| formula | symmetry | case | theory | remark | surface energy per unit area [J m-2] |
|---|---|---|---|---|---|
| Na2Se2O7 | C2/c | (110) surface | DFT-r2SCAN | perhaps lowered by a distortion | 0.2 |
| Zr2Nb4Fe7(20-25) surface | R-3m, #166 | - | DFT-r2SCAN | - | 2.5 |
| Nb2VCrAs4(1 1 -2) surface | P2/m, #10 | - | DFT-r2SCAN | - | 1.2 |
| Ca7Pm5Tl2Sn2N4 | P2/m | (110) surface | r2SCAN+rVV10 | - | 1.1 |
| MnO | C2/c | (20-1) surface | DFT-r2SCAN | - | 0.6 |
| CoBi3(0001) surface | P-3m1, #164 | - | r2SCAN+rVV10 | - | 0.2 |
| LaCoNiIr3 | P-6m2 | (11-21) surface | DFT-r2SCAN | - | 2.0 |
| LiBC (lithium borocarbide) | I41md, #109 | (1 1 0) facet | DFT-r2SCAN | - | 0.9 |
| MnMoN(1 2 1) surface | Pmn21, #31 | - | DFT-r2SCAN | - | 2.1 |
| Sr4Tc5O15(1 1 0) surface | P4/m, #83 | - | DFT-r2SCAN | - | 1.3 |
| Fe11Co2Rh3(1 0 0) surface | Pm-3m, #221 | - | DFT-r2SCAN | - | 2.6 |
| LaCo4Al(1 3 1) surface | Cmmm, #65 | - | DFT-r2SCAN | - | 1.6 |
| Ti3W4C5(01-15) surface | R-3m, #166 | - | DFT-r2SCAN | - | 2.7 |
| KFePdF6 | I4/mmm | (112) surface | r2SCAN+U | - | 0.6 |
| orthorhombic calcium manganite(0 0 1) surface | - | - | r2SCAN+U | - | 1.4 |
| PoTeSe(10-13) surface | P3m1, #156 | - | r2SCAN+rVV10 | - | 0.4 |
| AgInS2 (silver indium sulfide) | R3m, #160 | (10-14) facet | DFT-r2SCAN | - | 0.3 |
| LiMgAs | F-43m | (111) surface | DFT-r2SCAN | may be polar | 0.7 |
| Mg5Ni3O8(1 1 0) surface | I4/mmm, #139 | - | DFT-r2SCAN | - | 1.1 |
| Cu3HgS8 | R-3 | (3-1-21) surface | r2SCAN+rVV10 | - | 0.6 |
| FeAl3Si2 | Pbcn | (010) surface, no spin | DFT-r2SCAN | - | 1.5 |
| antiperovskite Ni3InN(2 1 1) surface | - | non-spin-polarized | DFT-r2SCAN | - | 1.5 |
| MgZnSnSb2Te(10-11) surface | P3m1, #156 | - | r2SCAN+rVV10 | - | 0.6 |
| ordered Mg0.75Zn0.25O(3 1 0) surface | Pm-3m, #221 | - | DFT-r2SCAN | - | 1.5 |
| SrCaSi(1 0 0) surface | Pnma, #62 | - | DFT-r2SCAN | - | 0.7 |
| NaFeO2 (sodium ferrite) | R32, #155 | (12-32) facet | DFT-r2SCAN | may be polar | 0.8 |
| β-tellurium trioxide(01-12) surface | - | - | DFT-r2SCAN | - | 1.4 |
| ZrWO2N2(1 1 1) surface | P21, #4 | - | DFT-r2SCAN | - | 1.2 |
| Fe15Ni17 | R-3m | (11-20) surface | DFT-PBEsol | - | 2.6 |
| Bi2Fe2O7(1 1 0) surface | Ima2, #46 | - | DFT-r2SCAN | - | 0.7 |
| CuAl2-type dimanganese boride(1 1 2) surface | - | - | DFT-r2SCAN | - | 2.5 |
| MgBeSi2 | P42/nmc | (100) surface | DFT-r2SCAN | - | 0.8 |